DFT results

BPON2 in Cc, no. 9; GW (G₀W₀@r2SCAN); calculated band gap Eg: 6.8 eV
CoAu2AlO4 in P-3m1, no. 164; HSE06; calculated band gap Eg: 1.7 eV
half-Heusler FeZrTe; HSE06; calculated band gap Eg: 1.8 eV
zirconium(II) chloride (ZrCl2) in P63/mmc, no. 194; HSE06; calculated band gap Eg: 1.4 eV
BaTlBi in F-43m; HSE06; calculated band gap Eg: 0.8 eV
Zr2Co2SnTe in P-4m2; HSE06; calculated band gap Eg: 1.4 eV
BaSnSb2 in I-42d, no. 122; r2SCAN+rVV10; calculated band gap Eg: 0.0 eV
ZnIn2TeS3 in P2/m, no. 10; G0W0 with spin-orbit coupling; calculated band gap Eg: 1.9 eV